First-principles data

Si(100)-(2×1), with one Cl on each dimer atom, S atom (in Cl2S, which has no bond to the surface; bonded to 2 Cl) of reacted SOCl2 (split into Cl2S (with no bond to the surface) and O (on Si)), coverage 0.85 per nm²
functional: PBEsol ΔSCF on r2SCAN+rVV10 geometries
remark: not checked against measurements; other products may be lower; less sure, as electrons probably drifted into a level that the hole pulls down
S 2p3/2 core-level shift relative to S bonded to O and 2 Cl in gas-phase SOCl$_{2}$: -4.08 eV

amorphous HfO2 with 6.7 F per nm², S atom (bonded to H and C, and to Hf of the surface) of intact adsorbed EtSH, coverage 0.84 per nm²
functional: r2SCAN ΔSCF on r2SCAN+rVV10 geometries
remark: not checked against measurements; one small patch, and a learned potential made the glass; the surface is metastable, as it has a lower form
ΔE$_{B}$(S 2p3/2) relative to S bound to H and C in C₂H₅SH(g): 0.43 eV
initial-state part of the S 2p3/2 shift (relative to S bonded to H and C in gaseous EtSH): 1.74 eV
final-state (screening) part of the S 2p3/2 shift (relative to S bonded to H and C in gaseous EtSH): -1.31 eV

(101)-oriented α-cristobalite SiO$_{2}$ with surface concentrations of 2.4 × 10¹⁴ OSi(CH3)3/cm² and 2.4 × 10¹⁴ OH/cm², S atom (in F3S; bonded to 3 F, and to C of the surface) of reacted SF4 (split into CH3F3S (with CH3 from the slab, with no bond to the surface) and F (on Si)), surface concentration Γ = 0.61 nm⁻²
functional: r2SCAN ΔSCF on r2SCAN+rVV10 geometries
remark: not checked against measurements; one of several forms of this termination; other products may be lower
ΔE$_{B}$(S 2p3/2) relative to S bound to 4 F in SF$_{4}$(g): -4.06 eV
initial-state component of the S 2p3/2 binding energy shift with respect to S coordinated by 4 F atoms in gaseous SF$_{4}$: -2.73 eV
final-state term of ΔBE(S 2p3/2) vs. gas-phase SF$_{4}$ (reference S bonded to 4 F): -1.33 eV